Simulation summary

Calculations on freestanding 1T-HfSe2 monolayer with one Hf vacancy with dielectric-dependent range-separated hybrid r2SCAN (remark: one charge is never the lowest in HSE06 (negative U); such values missed their lab check) yield a transition level above valence band (0/-1) of 1.36 eV, a transition level below conduction band (0/-1) of 0.69 eV, a transition level relative to the vacuum level (0/-1) of -5.13 eV, a transition level above valence band (-1/-2) of 1.18 eV, a transition level below conduction band (-1/-2) of 0.88 eV and a transition level relative to the vacuum level (-1/-2) of -5.32 eV. Calculations on tungsten in an interstitial position (W_i) in 4H-SiC with G0W0 from r2SCAN + r2SCAN relaxation energies (remark: a lower state may be missing; spin-orbit coupling matters here, and is left out; less sure for a partly filled d or f shell; a charge may not be stable; an unsure finite-size correction; the host's gap may be too narrow; not converged with the cell's size; not checked against measurements) yield a transition level above valence band (+4/+3) of 0.27 eV. With G0W0 from r2SCAN + r2SCAN+rVV10 relaxation energies, we obtain for a ruthenium dopant on a tungsten site (Ru_W) in 2H-WS2 in P6_3/mmc (remark: less sure for a partly filled d or f shell; not converged with the cell's size; not checked against measurements) a transition level above valence band (+1/0) of 0.49 eV. Calculations on a sulfur dopant on an oxygen site (S_O) in tetragonal ZrO2 with HSE06 (remark: an unsure finite-size correction; the host's gap may be too narrow) yield a transition level above valence band (+6/+2) of 2.56 eV and a transition level below conduction band (+6/+2) of 3.18 eV. Calculations on the lanthanum-vacancy pair (La_Hf–V_O) in m-HfO2 (O sublattice position coordinated by 3 Hf atoms, mean separation 2.08 Å, total spin magnetization 1 μB (charge state +2), 0 μB (charge state +1)) with HISS (remark: the host itself traps this carrier about as well; this method missed its lab check) yield a transition level above valence band (+2/+1) of 0.63 eV and a transition level below conduction band (+2/+1) of 5.95 eV. With r2SCAN+rVV10, we obtain for free-standing ML h-BN containing the C_B–H adatom complex (remark: the carrier is lower when delocalised; one charge is never the lowest in HSE06 (negative U); such values missed their lab check) a transition level above valence band (+1/0) of -1.00 eV and a transition level relative to the vacuum level (+1/0) of -7.04 eV. With r2SCAN with HSE06 band edges + a hydrogenic model with r2SCAN's band mass, we obtain for a fluorine dopant on an oxygen site (F_O) in tetragonal rutile SnO2 (remark: the host's gap may be too narrow; this method missed its lab check) a transition level above valence band (+1/0) of 2.83 eV and a transition level below conduction band (+1/0) of 0.02 eV. With HSE06, we obtain for an adatom of C on free-standing monolayer 2H-WSe2 (remark: the same atoms are lower as another defect; such values missed their lab check) a transition level above valence band (0/-1) of 2.11 eV, a transition level below conduction band (0/-1) of -0.03 eV and a transition level relative to the vacuum level (0/-1) of -3.37 eV.